Simulation summary

| Formula | System | Method | Remark | Stretched Cl-Si bond length in the TS geometry (bond breaking) [Å] | TS imaginary mode frequency with a frozen slab (absolute value) [cm⁻¹] | net atomic Bader charges summed over the adsorbate in the transition state [e] | ZPE correction to E_a,fwd [eV] |
|---|---|---|---|---|---|---|---|
| the reaction Si2Cl6* → SiCl2SiCl3* + Cl* on Ni-terminated δ-Ni2Si(100) (axes b < a < c) precovered with 1.9 PF3 per nm² | 1.05 nm² cell | rev-vdW-DF2 | - | 2.12 | 103 | -0.06 | -0.01 |
| reaction SiCl4* → SiCl3* + Cl* on Si-terminated MnP-type RhSi(011) (axes b < a < c) precovered with 3.8 PF3 per nm² | surface cell area 1.58 nm² | rev-vdW-DF2 | - | 2.24 | 111 | -0.26 | -0.02 |
| the reaction SiH2Cl2* → SiH2Cl* + Cl* on Si-terminated PtSi(011) (axes b < a < c) precovered with 6.3 Cl per nm² | 1.58 nm² cell | rev-vdW-DF2 | the barrier may be too high, as the path starts above the reactants' lowest state; the surface itself rearranges; the layer rearranges into a higher form than its reference, and a lower one may exist | 2.48 | 118 | -0.19 | -0.09 |
| chlorine transfer from adsorbed SiBr2Cl to the Si-terminated HfSi(210) surface (b < c < a setting) to form adsorbed SiBr2 | - | rev-vdW-DF2 | - | 2.83 | 96 | -0.92 | -0.01 |